DFT results

Crystal	Symmetry	System	expt.	Functional	Remark	Result
BiSbSTe₂	-	two-dimensional crystal, biaxial strain ε∥ = -0.5%	-	HSE06	-	electron affinity 4.26 eV
cubic PbTiO3	Pm-3m	-	C11 = 234 GPa (cubic paraelectric, 783 K); PbTiO3 (P4mm): Young's modulus = 81 GPa (298 K)	r2SCAN	-	hole mass (harmonic mean over directions) 0.448 m_e; shear modulus (Hill average) 106.8 GPa; Young's modulus (Hill average) 271.4 GPa; elastic constant C11 334.1 GPa; elastic constant C12 128.1 GPa
tantalum vanadium sulfide TaVS₅	I4mm	-	-	PET-OMat-S (machine-learned potential)	-	volume 32.1 Å³ per atom
1T-HfS2	P-3m1	-1% biaxial strain in the (0001) plane	-	GW (G₀W₀@PBE)	-	theoretical smallest direct gap 2.735 eV
yttrium gallium aluminum oxide YGaAl₆O₁₂	P1	same cell size and shape as YInAl₆O₁₂	-	PBE	-	theoretical smallest direct gap 3.596 eV
W-Co compound WCo₇	P4/mmm	-	-	SevenNet-l3i5 (machine-learned potential)	-	shear modulus (Hill average) 94.56 GPa; Young's modulus (Hill average) 247.3 GPa; elastic constant C11 282.8 GPa; elastic constant C12 179.0 GPa; elastic constant C13 184.1 GPa; elastic constant C33 270.3 GPa
tungsten vanadium carbide WVC₂	Pmm2	-	-	r2SCAN	-	volume 9.9 Å³ per atom
ordered Ta₁.₅Nb₀.₅O₅	Pm	(010) plane strained biaxially by -2.4%	-	SevenNet-l3i5 (machine-learned potential)	-	energy relative to the unstrained cell 29.19 meV/atom; mean in-plane stress, positive in tension -13.69 GPa
tin silicide SnSi₂	Fm3̄m	-	-	MS2	-	theoretical band gap 0.00 eV
clinoenstatite (magnesium metasilicate)	-	-	-	PBEsol	-	shortest distance from Mg to another atom 1.993 Å
bcc chromium	-	-	C44 = 100 GPa (bcc), Poisson's ratio = 0.21 (bcc), longitudinal speed of sound = 6.65 km/s (polycrystal, 293 K), transverse speed of sound = 3.992 km/s (298 K, quasi-isotropic)	LAK	-	elastic constant C44 105.2 GPa; Drude plasma energy (mean over directions) 6.559 eV; resistivity times mean free path, ρλ (mean over directions) 6.950 10⁻¹⁶ Ω m²; Poisson's ratio (Hill average) 0.283; longitudinal speed of sound in a polycrystal 7.720 km/s; transverse speed of sound in a polycrystal 4.247 km/s
InBiSe2	R-3m	-	-	r2SCAN	-	volume 28.7 Å³ per atom
hexagonal rhenium diboride	P6₃/mmc	-	a = 2.9, c = 7.478 Å (hexagonal, powder), density = 12.7 g/cm³	r2SCAN	-	lattice constant a 2.906 Å; lattice constant c 7.476 Å; density 12.62 g/cm³; mean distance to the nearest neighbour 1.958 Å
hcp cobalt	P6₃/mmc	-	saturation moment per atom = 1.716 μB	LDA	-	net magnetic moment 1.59 μB per atom
Pb₃Cd₃S₂Se₄	P4mm	-	-	SCAN	doubtful: it includes the strain energy of another functional's geometry	formation energy -0.55 eV per atom
InAl3P2As2	P3m1	-	-	r2SCAN+D3(BJ)	-	mean electron effective mass 0.34 electron masses